First-principles data

compound & space group & system & method & remark & result \\
\hline
orthorhombic Sr5Ag2Zn & #69 & - & r2SCAN+SOC & - & density of electronic states g(E) within roughly 0.4 eV on either side of the Fermi level 0.754 states/eV per atom \\
W & Pm-3n & - & rSCAN & - & density of electronic states g(E) within roughly 0.4 eV on either side of the Fermi level 0.388 states/eV per atom \\
monoclinic ordered Ta0.4Nb0.6Ru & #10 & Ta-site Hf, 1 out of 6 & r2SCAN & - & density of electronic states g(E) within roughly 0.4 eV on either side of the Fermi level 0.568 states/eV per atom \\
hexagonal HfZrAsP & #186 & P-site Cl, 1 out of 8 & r2SCAN+SOC & - & density of electronic states g(E) within roughly 0.4 eV on either side of the Fermi level 0.310 states/eV per atom \\
linzhiite (FeSi2) & - & Si-site Ti, 1 out of 16 & HSE06 & doubtful: the run may have ended in a false, metastable or unconverged electronic or spin state & density of electronic states g(E) within roughly 0.4 eV on either side of the Fermi level 0.257 states/eV per atom \\
trigonal Sr3RhIn3Sn2 & #157 & - & PBEsol & doubtful: the average over energy may be far from the value at the Fermi level itself, and can even change the other way & density of electronic states g(E) within roughly 0.4 eV on either side of the Fermi level 0.533 states/eV per atom \\
monoclinic In4Ga2SbP5 & #12 & - & HSE06 & - & density of electronic states g(E) within roughly 0.4 eV on either side of the Fermi level 0.345 states/eV per atom; energy of mixing ΔE_mix (reference states: In2GaSb3 and In2GaP3, both in space group C2/m) 7.476 meV/atom \\
BaSr2Zn & P4mm & - & HISS & - & density of electronic states g(E) within roughly 0.4 eV on either side of the Fermi level 0.875 states/eV per atom \\
tetragonal La5CoSn & #123 & neutral Sn antisite on the Co site, supercell of 28 atoms & HSE06 & - & density of electronic states g(E) within roughly 0.4 eV on either side of the Fermi level 0.793 states/eV per atom \\
tetragonal MgTiPd & #129 & neutral vacant Mg site, supercell of 54 atoms & MS0 & - & density of electronic states g(E) within roughly 0.4 eV on either side of the Fermi level 0.558 states/eV per atom \\
tetragonal ScHfCu & #107 & - & r2SCAN+D3(BJ) & - & density of electronic states g(E) within roughly 0.4 eV on either side of the Fermi level 1.121 states/eV per atom \\
Sc4CNO2 & I4/mmm & Zr substituting for Sc (next to 1 C, 1 N and 4 O), 1 in 16 & optB88-vdW & - & density of electronic states g(E) within roughly 0.4 eV on either side of the Fermi level 0.217 states/eV per atom \\
WAlO4 & Cmmm & Lu substituting for W, 25% Lu & HSE06 & - & density of electronic states g(E) within roughly 0.4 eV on either side of the Fermi level 0.114 states/eV per atom \\
TaPd2Cu & I4/mmm & neutral Pd vacancy, 32-atom cell & PBEsol & - & density of electronic states g(E) within roughly 0.4 eV on either side of the Fermi level 0.544 states/eV per atom \\
triclinic Y3Co2Sn3 & #2 & - & r2SCAN & - & density of electronic states g(E) within roughly 0.4 eV on either side of the Fermi level 0.607 states/eV per atom \\
tetragonal RbMnP & #129 & neutral vacant Mn site, supercell of 24 atoms & LDA & doubtful: the run may have ended in a false, metastable or unconverged electronic or spin state & density of electronic states g(E) within roughly 0.4 eV on either side of the Fermi level 0.687 states/eV per atom; spin polarization near E_F -26.07 %; total spin moment per cell 11.72 μ_B; largest atomic spin magnetic moment 2.590 μ_B \\
tetragonal ordered Ir3In0.5Al0.5 & #123 & Ir-site Pd (next to 4 In and 8 Ir), 1 out of 24 & r2SCAN+rVV10 & - & density of electronic states g(E) within roughly 0.4 eV on either side of the Fermi level 0.906 states/eV per atom \\
tetragonal IrRh2Ni5 & #139 & - & PBEsol & - & density of electronic states g(E) within roughly 0.4 eV on either side of the Fermi level 1.667 states/eV per atom; spin polarization near E_F -17.13 %; largest atomic spin magnetic moment 0.718 μ_B \\
bcc Fe & - & substitutional Mg, 1 out of 32 & r2SCAN+rVV10 & - & density of electronic states g(E) within roughly 0.4 eV on either side of the Fermi level 0.724 states/eV per atom; spin polarization near E_F -60.33 %; total spin moment per cell 81.45 μ_B; largest atomic spin magnetic moment 2.792 μ_B \\
orthorhombic HfMnInS3 & #63 & - & r2SCAN+rVV10 & not the ground state & density of electronic states g(E) within roughly 0.4 eV on either side of the Fermi level 0.288 states/eV per atom; spin polarization near E_F -86.43 %; largest atomic spin magnetic moment 3.934 μ_B \\
HfZrIr2Ni2 & Pm & - & r2SCAN-L & - & density of electronic states g(E) within roughly 0.4 eV on either side of the Fermi level 0.739 states/eV per atom \\
orthorhombic Sr2CuO2F2 & #69 & - & LDA & - & density of electronic states g(E) within roughly 0.4 eV on either side of the Fermi level 0.123 states/eV per atom \\
D019 WIr3 & #194 & - & WC & - & density of electronic states g(E) within roughly 0.4 eV on either side of the Fermi level 0.565 states/eV per atom \\
trigonal Ba3Ta2TiO9 & #164 & - & PBEsol & - & density of electronic states g(E) within roughly 0.4 eV on either side of the Fermi level 0.236 states/eV per atom \\
monoclinic AcMnOTe2 & #12 & neutral interstitial H, supercell of 30 atoms & r2SCAN & not the ground state & density of electronic states g(E) within roughly 0.4 eV on either side of the Fermi level 0.246 states/eV per atom; spin polarization near E_F 73.99 %; total spin moment per cell 23.78 μ_B; largest atomic spin magnetic moment 4.199 μ_B \\
tetragonal Ca2MgNi4Sb3 & #115 & Mg-site In, 1 out of 4 & BEEF-vdW & - & density of electronic states g(E) within roughly 0.4 eV on either side of the Fermi level 0.571 states/eV per atom \\
Nb2AlSb3 & P-4m2 & neutral Al-on-Sb antisite (8-fold site), 24-atom cell & OFR2 & - & density of electronic states g(E) within roughly 0.4 eV on either side of the Fermi level 0.357 states/eV per atom \\
monoclinic SrTiVO5 & #15 & - & TASK & - & density of electronic states g(E) within roughly 0.4 eV on either side of the Fermi level 0.206 states/eV per atom; spin polarization near E_F 98.28 %; largest atomic spin magnetic moment 0.950 μ_B \\
ScNi2Ge2 & I4/mmm & Hf substituting for Sc, 1 in 5 & PBEsol & - & density of electronic states g(E) within roughly 0.4 eV on either side of the Fermi level 0.698 states/eV per atom \\
Ca2Ni2Zn & Immm & neutral Ca-on-Zn antisite, 40-atom cell & HSE06 & - & density of electronic states g(E) within roughly 0.4 eV on either side of the Fermi level 0.361 states/eV per atom \\
tetragonal CaRh2P2 & #139 & P-site As, 25% As-doped & PBEsol+SOC & - & density of electronic states g(E) within roughly 0.4 eV on either side of the Fermi level 0.572 states/eV per atom \\
hexagonal Zr5In3 & #193 & neutral interstitial Zr, supercell of 32 atoms & r2SCAN & - & density of electronic states g(E) within roughly 0.4 eV on either side of the Fermi level 0.939 states/eV per atom \\